DFT results

formula & space group & system & method & remark & result & experimental value \\
\hline
MnIr2Al4 & - & thin (0001)-oriented layer, approximately 13 Å thick, indexed in the ordered unit cell, with Ga on the outermost Al sites & DFT-PBEsol & - & mean distance to the closest neighbouring atom 2.508 Å; out-of-plane distance between the outermost atoms 11.75 Å; nearest-neighbour distance from a substitution site to the rest of the slab 2.579 Å & - \\
TiHfCN & P4mm & vanadium replacing Ti (next to 5 C and 1 N), substituted fraction x = 1/12 & r2SCAN+SOC & - & D(E) averaged from about 0.4 eV below to about 0.4 eV above E_F 0.292 states/eV per atom & - \\
rutile VO2 & P42/mnm & (100) surface, 4.5 Å film & DFT (LDA) & - & work function Φ 5.87 eV & VO2 (P21/c): work function = 4.81 eV \\
FeIr2Pt & I-4m2 & Mn(Fe) center, substituted fraction x = 1/8 & DFT-r2SCAN & - & D(E) averaged from about 0.4 eV below to about 0.4 eV above E_F 0.768 states/eV per atom; degree of spin polarisation around E_F -2.69 %; cell spin magnetic moment 29.41 μB; largest on-site spin moment 3.824 μB & - \\
ordered MoSe1.5Te0.5 & Pm & neutral Se(Te) center, cell size N_atoms = 24 & DFT (LDA) & - & D(E) averaged from about 0.4 eV below to about 0.4 eV above E_F 0.320 states/eV per atom & - \\
HfCr2Al5 & C2/m & - & DFT-r2SCAN & - & lattice parameter a 5.495 Å; unit-cell parameter b 5.702 Å; lattice parameter c 8.146 Å & - \\
(100) TiAl8 surface & I4/mmm & 8.6-Å-thick slab & DFT-r2SCAN & - & mean distance to the closest neighbouring atom 2.737 Å; height difference between the highest and lowest nuclei in the film 7.047 Å; shortest interatomic contact 2.722 Å & - \\
Sc4PN3 & Pm-3m & - & DFT-PBEsol & - & bulk modulus K 161 GPa & - \\
InAl2P2As & I-4m2 & - & DFT-HSE06 & - & atomic volume 22.9 Å³/atom & - \\
VBr2 & P-3m1 & neutral Br(i) center, cell size N_atoms = 27 & PBEsol+DMFT & not the ground state & largest paramagnetic-state d-shell local moment at long times 2.991 μB; largest equal-time local magnetic moment of any d shell 3.087 μB & - \\
(001) CuBiO3 surface & P2_1/c & 16.7-Å-thick slab & DFT-HSE06 & - & calculated lowest direct band-gap energy E_dir 2.069 eV & - \\
(11-20) Rh2Au3Zn4 surface & P-3m1 & 8.6-Å-thick slab & vdW-DF3-opt1 & - & work function Φ 5.00 eV & - \\